First-principles data

When the Ti–S complex (Ti_Si–S_C) in 4H-silicon carbide (4H polytype, charge +1, Cs but nearly C3v symmetry, atom: the defect's S, with 3 Si and 1 Ti as neighbours) is calculated with DFT-r2SCAN, the on-site force constant along the stiffest axis (all other atoms fixed) is 19.5 eV/Å², the middle eigenvalue of the on-site force-constant matrix with all other atoms held fixed is 18.9 eV/Å² and the minimum principal value of the onsite force-constant tensor Φii (all other atoms clamped) is 17.6 eV/Å².

We ran DFT-r2SCAN on a B-for-Be substitution in wurtzite beryllium oxide in P63mc (charge -1, Cs symmetry, atom: the defect's B, with 3 O and 2 Be as neighbours) and found that its on-site force constant along the stiffest axis (all other atoms fixed) is 31.8 eV/Å², its middle eigenvalue of the on-site force-constant matrix with all other atoms held fixed is 24.7 eV/Å² and its minimum principal value of the onsite force-constant tensor Φii (all other atoms clamped) is 21.5 eV/Å².

We ran DFT-r2SCAN on the Zr–B complex (Zr_Al–B_Al) in w-aluminum nitride (charge -1, Cs symmetry, atom: the defect's B, with 3 N as neighbours) and found that its on-site force constant along the stiffest axis (all other atoms fixed) is 37.1 eV/Å², its middle eigenvalue of the on-site force-constant matrix with all other atoms held fixed is 25.7 eV/Å² and its minimum principal value of the onsite force-constant tensor Φii (all other atoms clamped) is 12.6 eV/Å².

We ran DFT-r2SCAN on the N–Ge complex (N_O–Ge_Zr) in m-zirconia (charge +1, at a 3-fold site of O, C1 symmetry, atom: the defect's N, with 1 O, 1 Ge and 2 Zr as neighbours) and found that its on-site force constant along the stiffest axis (all other atoms fixed) is 26.8 eV/Å², its middle eigenvalue of the on-site force-constant matrix with all other atoms held fixed is 17.0 eV/Å² and its minimum principal value of the onsite force-constant tensor Φii (all other atoms clamped) is 8.63 eV/Å².

We ran DFT-r2SCAN on the H–vacancy complex (H_i–V_Cd) in zinc blende cadmium telluride in F-43m (charge -1, C3v symmetry, atom: the defect's H, with 1 Te as neighbours) and found that its on-site force constant along the stiffest axis (all other atoms fixed) is 15.6 eV/Å², its middle eigenvalue of the on-site force-constant matrix with all other atoms held fixed is 0.52 eV/Å², its minimum principal value of the onsite force-constant tensor Φii (all other atoms clamped) is 0.52 eV/Å² and its harmonic zero-point energy difference (H minus D) is 51 meV.

We ran DFT-r2SCAN on the H–vacancy complex (H_i–V_Zr) in zircon (ZrSiO4) (charge -1, C1 symmetry, atom: the defect's O, with 1 O, 1 Si and 1 Zr as neighbours) and found that its on-site force constant along the stiffest axis (all other atoms fixed) is 28.1 eV/Å², its middle eigenvalue of the on-site force-constant matrix with all other atoms held fixed is 21.8 eV/Å² and its minimum principal value of the onsite force-constant tensor Φii (all other atoms clamped) is 5.99 eV/Å².

When N on O's site next to Si on Al's site in α-Al2O3 in R-3c (charge +1, C1 symmetry, atom: the defect's N, with 1 Si and 3 Al as neighbours) is calculated with DFT-r2SCAN, the on-site force constant along the stiffest axis (all other atoms fixed) is 27.6 eV/Å², the middle eigenvalue of the on-site force-constant matrix with all other atoms held fixed is 18.3 eV/Å² and the minimum principal value of the onsite force-constant tensor Φii (all other atoms clamped) is 10.6 eV/Å².